DFT results

We ran HSE06 on neutral interstitial Sn in SnLi2GeS4 in Cm (32-site supercell) and found that its maximum atomic displacement in the host lattice is 1.346 Å. We ran r2SCAN on the neutral Kr interstitial in calcium indium oxide (Ca6InO8) in Fm-3m (30-site supercell) and found that its maximum atomic displacement in the host lattice is 0.078 Å. When a neutral H interstitial in Y3PtAuAgIn3 in P3 (27-atom cell) is calculated with r2SCAN, the maximum atomic displacement in the host lattice is 0.075 Å. We ran r2SCAN on neutral interstitial Sc in yttrium scandium oxide (Y3ScO) in Pm-3m (35-site supercell) and found that its maximum atomic displacement in the host lattice is 0.645 Å. We ran r2SCAN+D3(BJ) on the neutral He interstitial in thallium gold oxide (TlAu3O6) in C2/m (30-site supercell) and found that its maximum atomic displacement in the host lattice is 0.084 Å. When the neutral O interstitial in CaCsSbCl6 in P312 (27-site supercell) is calculated with HSE06, the maximum atomic displacement in the host lattice is 1.314 Å. When the neutral N interstitial in intermetallic PtPd5 in C2/m (36-site supercell) is calculated with r2SCAN, the maximum atomic displacement in the host lattice is 0.253 Å. We ran r2SCAN on a neutral Ar interstitial in Ag3TiF7 in R3m (33-atom cell) and found that its maximum atomic displacement in the host lattice is 2.223 Å. We ran r2SCAN on neutral interstitial In in intermetallic Sr6AgIn in C2/m (32-site supercell) and found that its maximum atomic displacement in the host lattice is 2.664 Å. When neutral interstitial F in sodium calcium yttrium fluoride (NaCaYF6) in P3 (27-site supercell) is calculated with PBEsol, the maximum atomic displacement in the host lattice is 1.181 Å. When a neutral vacancy on the O sublattice (site 3 of 4) in SnSi3O8 in C2 (24-site supercell) is calculated with r2SCAN, the maximum atomic displacement in the host lattice is 0.437 Å. When a neutral O interstitial in Ba2CaAu3Sn4 in P-4m2 (30-atom cell) is calculated with r2SCAN, the maximum atomic displacement in the host lattice is 1.060 Å. When a neutral F interstitial in MnZn2WO6 in R3 (40-atom cell) is calculated with HSE06 (remark: not the ground state), the maximum atomic displacement in the host lattice is 0.766 Å. We ran r2SCAN+D3(BJ) on neutral interstitial Te in hafnium telluride (HfTe2) in P63mc (24-site supercell) and found that its maximum atomic displacement in the host lattice is 0.343 Å. We ran HSE06 on a neutral O interstitial in MgGa2SnN4 in Pm (32-atom cell) and found that its maximum atomic displacement in the host lattice is 0.492 Å. When neutral interstitial B in vanadium boride (VB3) in R-3m (32-site supercell) is calculated with r2SCAN, the maximum atomic displacement in the host lattice is 0.076 Å. We ran r2SCAN on the neutral H interstitial in intermetallic HfFeCo4 in F-43m (24-site supercell) and found that its maximum atomic displacement in the host lattice is 0.212 Å. When neutral interstitial Ge in lanthanum gold aluminum germanide (La2Au3Al4Ge) in P-4m2 (30-site supercell) is calculated with r2SCAN, the maximum atomic displacement in the host lattice is 2.381 Å. When neutral interstitial C in hafnium tantalum carbide (HfTa5C6) in C2/m (36-site supercell) is calculated with r2SCAN, the maximum atomic displacement in the host lattice is 0.362 Å. We ran r2SCAN on neutral interstitial Hf in hafnium arsenide (HfAs) in R3m (28-site supercell) and found that its maximum atomic displacement in the host lattice is 0.291 Å. We ran r2SCAN on the neutral Ar interstitial in intermetallic LaRhGa6 in P4/mmm (32-site supercell) and found that its maximum atomic displacement in the host lattice is 0.211 Å. When the neutral B interstitial in face-centered cubic Zr (27-site supercell) is calculated with r2SCAN, the maximum atomic displacement in the host lattice is 0.084 Å. When a neutral Ag interstitial in AgNCO in Cmcm (32-atom cell) is calculated with r2SCAN+D3(BJ), the maximum atomic displacement in the host lattice is 1.477 Å. When the neutral O interstitial in Zn3S2Te in R3m (24-site supercell) is calculated with r2SCAN, the maximum atomic displacement in the host lattice is 0.555 Å.